1. Li2AuIn in F-43m, averaged over orientations, single crystal with fully diffuse surfaces: RPBE + a Boltzmann size-effect model (remark: not checked against measurements; its bulk resistivity comes from a calculation that missed its lab check; the phonons aren't converged) line resistivity at 295 K (5 nm CD, aspect ratio 1) 32.2 micro-ohm cm, line resistivity at 295 K (10 nm CD, aspect ratio 1) 22.0 micro-ohm cm, line resistivity at 295 K (20 nm CD, aspect ratio 1) 16.9 micro-ohm cm, line resistivity at 295 K (50 nm CD, aspect ratio 1) 14.0 micro-ohm cm
2. theta-CuGa2, (001) top surface, current along [100], single crystal with fully diffuse surfaces: r2SCAN + a Boltzmann size-effect model (remark: not checked against measurements; its bulk resistivity comes from a calculation that missed its lab check) line resistivity at 295 K (5 nm CD, aspect ratio 1) 18.1 micro-ohm cm, line resistivity at 295 K (10 nm CD, aspect ratio 1) 12.3 micro-ohm cm, line resistivity at 295 K (20 nm CD, aspect ratio 1) 9.35 micro-ohm cm
3. tetragonal CaCu2Si2 in I4/mmm, (101) top surface, current along [010], single crystal with fully diffuse surfaces: r2SCAN + a Boltzmann size-effect model (remark: not checked against measurements; its bulk resistivity comes from a calculation that missed its lab check) line resistivity at 295 K (5 nm CD, aspect ratio 1) 40.3 micro-ohm cm, line resistivity at 295 K (10 nm CD, aspect ratio 1) 24.6 micro-ohm cm, line resistivity at 295 K (20 nm CD, aspect ratio 1) 16.7 micro-ohm cm
4. YAu2 in I4/mmm, (110) top surface, current along [1-11], single crystal with fully diffuse surfaces: r2SCAN + a Boltzmann size-effect model (remark: not checked against measurements; its bulk resistivity comes from a calculation that missed its lab check) line resistivity at 295 K (5 nm CD, aspect ratio 1) 37.4 micro-ohm cm, line resistivity at 295 K (10 nm CD, aspect ratio 1) 23.5 micro-ohm cm, line resistivity at 295 K (20 nm CD, aspect ratio 1) 16.4 micro-ohm cm
5. cubic dirhodium phosphide in Fm-3m, (001) top surface, current along [110], single crystal with fully diffuse surfaces: r2SCAN + a Boltzmann size-effect model (remark: not checked against measurements; its bulk resistivity comes from a calculation that missed its lab check) line resistivity at 295 K (5 nm CD, aspect ratio 1) 23.9 micro-ohm cm, line resistivity at 295 K (10 nm CD, aspect ratio 1) 13.8 micro-ohm cm, line resistivity at 295 K (20 nm CD, aspect ratio 1) 8.67 micro-ohm cm
6. Re2C in P63/mmc, (10-10) top surface, current in that plane and perpendicular to [-12-10], single crystal with fully diffuse surfaces: r2SCAN + a Boltzmann size-effect model (remark: not checked against measurements; its bulk resistivity comes from a calculation that missed its lab check) line resistivity at 295 K (5 nm CD, aspect ratio 1) 9.65 micro-ohm cm, line resistivity at 295 K (10 nm CD, aspect ratio 1) 7.09 micro-ohm cm, line resistivity at 295 K (20 nm CD, aspect ratio 1) 5.72 micro-ohm cm
7. C54 TiSi2 in Fddd, (011) top surface, current along [100], single crystal with fully diffuse surfaces, with a the shortest axis and c the longest: r2SCAN + a Boltzmann size-effect model (remark: not checked against measurements; its bulk resistivity comes from a calculation that missed its lab check) line resistivity at 295 K (5 nm CD, aspect ratio 1) 29.3 micro-ohm cm, line resistivity at 295 K (10 nm CD, aspect ratio 1) 20.1 micro-ohm cm, line resistivity at 295 K (20 nm CD, aspect ratio 1) 15.2 micro-ohm cm
8. tetragonal HfNi2Si2 in I4/mmm, averaged over orientations, single crystal with fully diffuse surfaces: r2SCAN + a Boltzmann size-effect model (remark: not checked against measurements; its bulk resistivity comes from a calculation that missed its lab check) line resistivity at 295 K (5 nm CD, aspect ratio 1) 33.6 micro-ohm cm, line resistivity at 295 K (10 nm CD, aspect ratio 1) 23.1 micro-ohm cm, line resistivity at 295 K (20 nm CD, aspect ratio 1) 17.9 micro-ohm cm, line resistivity at 295 K (50 nm CD, aspect ratio 1) 14.8 micro-ohm cm
9. cubic Laves phase Al2La in Fd-3m, (110) top surface, current in that plane and perpendicular to [1-10], single crystal with fully diffuse surfaces: r2SCAN + a Boltzmann size-effect model (remark: not checked against measurements; its bulk resistivity comes from a calculation that missed its lab check) line resistivity at 295 K (5 nm CD, aspect ratio 1) 86.8 micro-ohm cm, line resistivity at 295 K (10 nm CD, aspect ratio 1) 69.0 micro-ohm cm, line resistivity at 295 K (20 nm CD, aspect ratio 1) 59.9 micro-ohm cm
10. YRu2Si2 in I4/mmm, (100) top surface, current along [010], single crystal with fully diffuse surfaces: r2SCAN + a Boltzmann size-effect model (remark: not checked against measurements; its bulk resistivity comes from a calculation that missed its lab check) line resistivity at 295 K (5 nm CD, aspect ratio 1) 58.6 micro-ohm cm, line resistivity at 295 K (10 nm CD, aspect ratio 1) 37.7 micro-ohm cm, line resistivity at 295 K (20 nm CD, aspect ratio 1) 27.4 micro-ohm cm
11. cubic LiRuIn2 in Fm-3m, averaged over orientations, single crystal with fully diffuse surfaces: RPBE + a Boltzmann size-effect model (remark: not checked against measurements; its bulk resistivity comes from a calculation that missed its lab check) line resistivity at 295 K (5 nm CD, aspect ratio 1) 32.0 micro-ohm cm, line resistivity at 295 K (10 nm CD, aspect ratio 1) 21.8 micro-ohm cm, line resistivity at 295 K (20 nm CD, aspect ratio 1) 16.6 micro-ohm cm, line resistivity at 295 K (50 nm CD, aspect ratio 1) 13.7 micro-ohm cm
12. hexagonal SrPd5 in P6/mmm, (11-20) top surface, current along [0001], single crystal with fully diffuse surfaces: r2SCAN + a Boltzmann size-effect model (remark: not checked against measurements; its bulk resistivity comes from a calculation that missed its lab check) line resistivity at 295 K (5 nm CD, aspect ratio 1) 26.3 micro-ohm cm, line resistivity at 295 K (10 nm CD, aspect ratio 1) 21.9 micro-ohm cm, line resistivity at 295 K (20 nm CD, aspect ratio 1) 19.5 micro-ohm cm
13. ZrAu3 in Pmmn, (001) top surface, current in that plane and perpendicular to [100], single crystal with fully diffuse surfaces, with the a axis shorter than b: r2SCAN + a Boltzmann size-effect model (remark: not checked against measurements; its bulk resistivity comes from a calculation that missed its lab check) line resistivity at 295 K (5 nm CD, aspect ratio 1) 36.5 micro-ohm cm, line resistivity at 295 K (10 nm CD, aspect ratio 1) 28.0 micro-ohm cm, line resistivity at 295 K (20 nm CD, aspect ratio 1) 23.8 micro-ohm cm
14. CrB-type scandium monosilicide, averaged over orientations, single crystal with fully diffuse surfaces: r2SCAN + a Boltzmann size-effect model (remark: not checked against measurements; its bulk resistivity comes from a calculation that missed its lab check) line resistivity at 295 K (5 nm CD, aspect ratio 1) 88.6 micro-ohm cm, line resistivity at 295 K (10 nm CD, aspect ratio 1) 58.1 micro-ohm cm, line resistivity at 295 K (20 nm CD, aspect ratio 1) 42.8 micro-ohm cm, line resistivity at 295 K (50 nm CD, aspect ratio 1) 34.1 micro-ohm cm
15. L10 PdCd, averaged over orientations, single crystal with fully diffuse surfaces: RPBE + a Boltzmann size-effect model (remark: not checked against measurements; its bulk resistivity comes from a calculation that missed its lab check) line resistivity at 295 K (5 nm CD, aspect ratio 1) 29.9 micro-ohm cm, line resistivity at 295 K (10 nm CD, aspect ratio 1) 17.2 micro-ohm cm, line resistivity at 295 K (20 nm CD, aspect ratio 1) 10.6 micro-ohm cm, line resistivity at 295 K (50 nm CD, aspect ratio 1) 6.62 micro-ohm cm
16. cubic MgAg2In in Fm-3m, (111) top surface, current in that plane and perpendicular to [10-1], single crystal with fully diffuse surfaces: r2SCAN + a Boltzmann size-effect model (remark: not checked against measurements; its bulk resistivity comes from a calculation that missed its lab check; the lattice has imaginary phonons at 295 K in one or more functionals) line resistivity at 295 K (5 nm CD, aspect ratio 1) 28.8 micro-ohm cm, line resistivity at 295 K (10 nm CD, aspect ratio 1) 17.5 micro-ohm cm, line resistivity at 295 K (20 nm CD, aspect ratio 1) 11.7 micro-ohm cm
17. tetragonal MgAl2 in I4_1/amd, averaged over orientations, single crystal with fully diffuse surfaces: RPBE + a Boltzmann size-effect model (remark: not checked against measurements; its bulk resistivity comes from a calculation that missed its lab check) line resistivity at 295 K (5 nm CD, aspect ratio 1) 21.6 micro-ohm cm, line resistivity at 295 K (10 nm CD, aspect ratio 1) 14.0 micro-ohm cm, line resistivity at 295 K (20 nm CD, aspect ratio 1) 10.1 micro-ohm cm, line resistivity at 295 K (50 nm CD, aspect ratio 1) 7.84 micro-ohm cm
18. L12 HfRh3, (111) top surface, current along [10-1], single crystal with fully diffuse surfaces: r2SCAN + a Boltzmann size-effect model (remark: not checked against measurements; its bulk resistivity comes from a calculation that missed its lab check) line resistivity at 295 K (5 nm CD, aspect ratio 1) 27.1 micro-ohm cm, line resistivity at 295 K (10 nm CD, aspect ratio 1) 19.1 micro-ohm cm, line resistivity at 295 K (20 nm CD, aspect ratio 1) 15.0 micro-ohm cm
19. Mg2Ni3Si in R-3m, averaged over orientations, single crystal with fully diffuse surfaces: RPBE + a Boltzmann size-effect model (remark: not checked against measurements; its bulk resistivity comes from a calculation that missed its lab check) line resistivity at 295 K (5 nm CD, aspect ratio 1) 72.4 micro-ohm cm, line resistivity at 295 K (10 nm CD, aspect ratio 1) 46.3 micro-ohm cm, line resistivity at 295 K (20 nm CD, aspect ratio 1) 32.8 micro-ohm cm, line resistivity at 295 K (50 nm CD, aspect ratio 1) 24.8 micro-ohm cm
20. cubic LiPtGa2 in Fm-3m, (001) top surface, current along [110], single crystal with fully diffuse surfaces: r2SCAN + a Boltzmann size-effect model (remark: not checked against measurements; its bulk resistivity comes from a calculation that missed its lab check) line resistivity at 295 K (5 nm CD, aspect ratio 1) 33.9 micro-ohm cm, line resistivity at 295 K (10 nm CD, aspect ratio 1) 21.7 micro-ohm cm, line resistivity at 295 K (20 nm CD, aspect ratio 1) 15.8 micro-ohm cm
21. ScRu3C in Pm-3m, (111) top surface, current in that plane and perpendicular to [10-1], single crystal with fully diffuse surfaces: r2SCAN + a Boltzmann size-effect model (remark: not checked against measurements; its bulk resistivity comes from a calculation that missed its lab check) line resistivity at 295 K (5 nm CD, aspect ratio 1) 37.9 micro-ohm cm, line resistivity at 295 K (10 nm CD, aspect ratio 1) 25.5 micro-ohm cm, line resistivity at 295 K (20 nm CD, aspect ratio 1) 19.2 micro-ohm cm
22. Ni2B in I4/mcm, averaged over orientations, single crystal with fully diffuse surfaces: PBEsol + a Boltzmann size-effect model (remark: not checked against measurements; its bulk resistivity comes from a calculation that missed its lab check) line resistivity at 295 K (5 nm CD, aspect ratio 1) 25.4 micro-ohm cm, line resistivity at 295 K (10 nm CD, aspect ratio 1) 16.8 micro-ohm cm, line resistivity at 295 K (20 nm CD, aspect ratio 1) 12.4 micro-ohm cm, line resistivity at 295 K (50 nm CD, aspect ratio 1) 9.81 micro-ohm cm
23. Heusler ScCu2In, (001) top surface, current along [110], single crystal with fully diffuse surfaces: r2SCAN + a Boltzmann size-effect model (remark: not checked against measurements; its bulk resistivity comes from a calculation that missed its lab check) line resistivity at 295 K (5 nm CD, aspect ratio 1) 45.3 micro-ohm cm, line resistivity at 295 K (10 nm CD, aspect ratio 1) 28.9 micro-ohm cm, line resistivity at 295 K (20 nm CD, aspect ratio 1) 20.9 micro-ohm cm
24. CaCu5-type SrCu5 in P6/mmm, averaged over orientations, single crystal with fully diffuse surfaces: PBEsol + a Boltzmann size-effect model (remark: not checked against measurements; its bulk resistivity comes from a calculation that missed its lab check) line resistivity at 295 K (5 nm CD, aspect ratio 1) 34.5 micro-ohm cm, line resistivity at 295 K (10 nm CD, aspect ratio 1) 22.8 micro-ohm cm, line resistivity at 295 K (20 nm CD, aspect ratio 1) 16.8 micro-ohm cm, line resistivity at 295 K (50 nm CD, aspect ratio 1) 13.3 micro-ohm cm
25. tetragonal YIr2Si2 in I4/mmm, averaged over orientations, single crystal with fully diffuse surfaces: RPBE + a Boltzmann size-effect model (remark: not checked against measurements; its bulk resistivity comes from a calculation that missed its lab check) line resistivity at 295 K (5 nm CD, aspect ratio 1) 60.8 micro-ohm cm, line resistivity at 295 K (10 nm CD, aspect ratio 1) 41.5 micro-ohm cm, line resistivity at 295 K (20 nm CD, aspect ratio 1) 31.6 micro-ohm cm, line resistivity at 295 K (50 nm CD, aspect ratio 1) 25.7 micro-ohm cm
26. NbRh in Pmma, (010) top surface, current along [001], single crystal with fully diffuse surfaces: PBEsol + a Boltzmann size-effect model (remark: not checked against measurements; its bulk resistivity comes from a calculation that missed its lab check; the lattice has imaginary phonons at 295 K in one or more functionals) line resistivity at 295 K (5 nm CD, aspect ratio 1) 36.3 micro-ohm cm, line resistivity at 295 K (10 nm CD, aspect ratio 1) 30.6 micro-ohm cm, line resistivity at 295 K (20 nm CD, aspect ratio 1) 28.0 micro-ohm cm
27. orthorhombic Ni3Sn in Pmmn, (100) top surface, current in that plane and perpendicular to [001], single crystal with fully diffuse surfaces, with the a axis shorter than b: r2SCAN + a Boltzmann size-effect model (remark: not checked against measurements; its bulk resistivity comes from a calculation that missed its lab check) line resistivity at 295 K (5 nm CD, aspect ratio 1) 40.0 micro-ohm cm, line resistivity at 295 K (10 nm CD, aspect ratio 1) 24.5 micro-ohm cm, line resistivity at 295 K (20 nm CD, aspect ratio 1) 16.6 micro-ohm cm
28. CrB-type yttrium monosilicide, averaged over orientations, single crystal with fully diffuse surfaces: PBEsol + a Boltzmann size-effect model (remark: not checked against measurements; its bulk resistivity comes from a calculation that missed its lab check) line resistivity at 295 K (5 nm CD, aspect ratio 1) 109 micro-ohm cm, line resistivity at 295 K (10 nm CD, aspect ratio 1) 72.5 micro-ohm cm, line resistivity at 295 K (20 nm CD, aspect ratio 1) 54.6 micro-ohm cm, line resistivity at 295 K (50 nm CD, aspect ratio 1) 44.4 micro-ohm cm
29. tetragonal Au2Be in I4/mmm, averaged over orientations, single crystal with fully diffuse surfaces: RPBE + a Boltzmann size-effect model (remark: not checked against measurements; its bulk resistivity comes from a calculation that missed its lab check) line resistivity at 295 K (5 nm CD, aspect ratio 1) 26.7 micro-ohm cm, line resistivity at 295 K (10 nm CD, aspect ratio 1) 17.8 micro-ohm cm, line resistivity at 295 K (20 nm CD, aspect ratio 1) 13.3 micro-ohm cm, line resistivity at 295 K (50 nm CD, aspect ratio 1) 10.7 micro-ohm cm
30. CaCu5-type LaCu5 in P6/mmm, (10-11) top surface, current along [-12-10], single crystal with fully diffuse surfaces: r2SCAN + a Boltzmann size-effect model (remark: not checked against measurements; its bulk resistivity comes from a calculation that missed its lab check; the phonons aren't converged) line resistivity at 295 K (5 nm CD, aspect ratio 1) 59.8 micro-ohm cm, line resistivity at 295 K (10 nm CD, aspect ratio 1) 46.8 micro-ohm cm, line resistivity at 295 K (20 nm CD, aspect ratio 1) 40.1 micro-ohm cm
31. β-tungsten monoboride, (111) top surface, current along [10-1], single crystal with fully diffuse surfaces: r2SCAN + a Boltzmann size-effect model (remark: not checked against measurements; its bulk resistivity comes from a calculation that missed its lab check) line resistivity at 295 K (5 nm CD, aspect ratio 1) 27.2 micro-ohm cm, line resistivity at 295 K (10 nm CD, aspect ratio 1) 20.3 micro-ohm cm, line resistivity at 295 K (20 nm CD, aspect ratio 1) 16.9 micro-ohm cm
32. CrB-type tantalum monoboride, (100) top surface, current in that plane and perpendicular to [001], single crystal with fully diffuse surfaces: r2SCAN + a Boltzmann size-effect model (remark: not checked against measurements; its bulk resistivity comes from a calculation that missed its lab check) line resistivity at 295 K (5 nm CD, aspect ratio 1) 30.2 micro-ohm cm, line resistivity at 295 K (10 nm CD, aspect ratio 1) 19.4 micro-ohm cm, line resistivity at 295 K (20 nm CD, aspect ratio 1) 13.8 micro-ohm cm